First-principles data

- Sc2Hf10Ga4C7Br [R-3m]: r2SCAN density 10.22 g/cm3, ΔE vs. competing phases 43 meV/atom, atomization energy per atom 6.68 eV per atom, D(EF) 0.24 per eV per atom
- Nb2O5 [C2/m]: r²SCAN+rVV10 ΔEf -2.79 eV per atom; vs experiment: Nb2O5 (high-temperature form, P2/m): formation enthalpy -454 kcal/mol (298 K)
- SiTeS [Cc]: r²SCAN+rVV10 shear modulus G 16 GPa, Young's modulus 40 GPa
- Mg5Al2Te8 [I-4m2]: the study of doping limits (r²SCAN+rVV10, against HSE06's band edges) p-type pinning level E_pin − E_VBM 0.73 eV, n-type Fermi-level limit below EC 0.45 eV, minimum of the electron and hole doping limits 0.45 eV
- BaMgCdTe3 [Cmcm], (0 0 1) surface: r2SCAN surface formation energy 0.26 J/m2
- LiSr2Co8Al6Si2 [P4/mmm]: r2SCAN density 4.95 g/cm3, ΔE vs. competing phases 33 meV/atom, atomization energy per atom 4.33 eV per atom, D(EF) 0.26 per eV per atom
- VSiO(PO4)2 [P4/ncc]: r²SCAN+U density 3.04 g/cm3, ΔE vs. competing phases 6 meV/atom
- Ti2Ga5Ge [P4/nmm]: r2SCAN volume per atom 15.5 Å3/atom
- Pr2Pd2O7 [Fd-3m], neutral O vacancy: r2SCAN (remark: 4f moments left out) vacancy-induced change in total magnetic moment 0.00 Bohr magnetons
- Fe2WAl [Fm-3m]: r2SCAN volume per atom 12.8 Å3/atom
- B33 nickel titanium [Cmcm], (0 1 0) surface: the study of adsorption in the RPA (on RPBE's orbitals and structures) RPA energy of atop CO relative to its most stable non-atop site 0.53 eV
- Pd6AuAl [P4/mmm]: r2SCAN volume per atom 15.0 Å3/atom
- Co3Ga3Ge [R-3m]: r2SCAN shear modulus G 77 GPa, Young's modulus 200 GPa
- Co12Zn3InN3 [Amm2]: r2SCAN shear modulus G 94 GPa, Young's modulus 243 GPa
- Na2Ge2Se5 [Cmcm], (1 0 0) surface: r²SCAN+rVV10 surface formation energy 0.27 J/m2
- Ba27O26(O2) [I4/mmm]: HSE06 calculated VBM–CBM gap 3.34 eV